Calculated properties

crystal; symmetry; case; theory; remark; effective mass of electrons [m0]; experimental value
Ca3SrO12; C2; -; LDA; -; 1.50; -
Rb4HClBr2; P2/m; -; HSE06; doubtful; 1.30; -
Sc2SrBaF10; C2; -; EV93; doubtful; 6.19; -
SO2; Aea2; under uniaxial strain of -1% in the [010] direction; rev-vdW-DF2; -; 2.49; -
CuBiBaTe2Se; Cmc2_1; -; PBEsol; -; 0.18; -
K2CaSe2; P-3m1; +1.6% biaxial (10-10) strain at constant perpendicular cell length; GLLB-SC; -; 0.33; -
MoW3S8; Imm2; at 8 GPa; r²SCAN+D3(BJ); doubtful; 0.47; -
Al2InP2As; P3m1; -; PBEsol; -; 0.42; -
CdZnTe2; Pm; -; optPBE-vdW; -; 0.07; -
Sc2Se2Te; Immm; -1% biaxial strain in the (001) plane; r2SCAN; -; 0.58; -
C8H5ClN4; P-1; biaxially strained by +0.5% in the (001) plane; rVV10; -; 1.86; -
Ga3Fe; P4_2/mnm; sheared by +4.5% between the [100] and [001] axes; GLLB-SC; -; 1.14; -
wurtzite GaP; P63mc; +4.5% shear strain between [1-100] and [0001]; EV93; doubtful; 0.21; GaP (F-43m): electron mass = 0.25 m_e (n-type, cyclotron mass, B along [100], pulsed-field cyclotron resonance)
Tl4AsP3S8Se8; C2; -; r2SCAN; -; 0.35; -
Nb4SrBaO12; P2/m; +2.4% biaxial (100) strain at constant perpendicular cell length; r2SCAN; -; 0.84; -
AlLuO3; R3m; -; r2SCAN; -; 1.55; -
CdClI; C2/m; -; rev-vdW-DF2; -; 0.27; -
PbCd3SeTe3; Pmm2; +0.5% biaxial strain in the (001) plane; HLE17; -; 0.48; -
Sr3VN3; Cmcm; -; PBEsol; -; 0.99; -
AlAgS2; Pna2_1; under uniaxial strain of -1.5% in the [001] direction; r²SCAN+SOC; -; 0.24; -
PbB2Te4; I422; -; AM05; doubtful; 0.44; -
Na2KP; Pmmn; -; SCAN+rVV10; -; 0.15; -
KSiO2H; Cmcm; -; TASK; doubtful; 5.31; -
GaAlS2Se; Cmc2_1; +1.6% biaxial (010) strain at constant perpendicular cell length; mTASK; doubtful; 0.47; -
AuCsS2; Cmcm; -; PBEsol; -; 0.72; -
ZnPb3S4; Pmn2_1; -; PBEsol; -; 0.32; -
rhombohedral BN; -; -; non-SCC DFTB+LJ (tight binding); -; 0.79; -
TaTiYO6; P-31c; -; SOGGA11; doubtful; 2.50; -
CSe2; P4_2/mnm; at 1 GPa; HSE06+D3; doubtful; 1.02; -
BiMoN3; Ama2; -1% uniaxial strain along [100]; SCAN; -; 0.43; -
CaBi2HfO6; R3; -; PBEsol; -; 1.00; -
Hg2Cd3MgTe6; C2; -; PBEsol; -; 0.04; -